- NaSr2Si3O9H (#2): r²SCAN magnetic moment 0.00 μB/atom
- Cs2SHI (#11): r2SCAN+rVV10 magnetic moment 0.00 μB/atom
- weberite Pb2Sb2O7 (#46): r²SCAN magnetic moment 0.00 μB/atom
- Pb8Ti7VO24 (Pm-3m): HSE magnetic moment 0.00 μB/atom
- Ag5Mg5Sr2 (#47): r2SCAN+rVV10 magnetic moment 0.00 μB/atom
- Sc4Zr3O12 (P-1): r2SCAN+rVV10 magnetic moment 0.00 μB/atom
- PdTm2Ge (#11): r²SCAN (remark: 4f moments left out) magnetic moment 0.00 μB/atom
- ordered YSe0.5S0.5 (#160): r²SCAN magnetic moment 0.00 μB/atom
- Zr8O2N (P-3m1): r2SCAN+rVV10 magnetic moment 0.00 μB/atom
- TiV2C2 (R-3m): r²SCAN magnetic moment 0.00 μB/atom
- NiGeTeO6 (P-31c): r2SCAN+U+rVV10 magnetic moment 0.00 μB/atom
- FeB-type TiSi (Pnma): GGA-PBEsol magnetic moment 0.00 μB/atom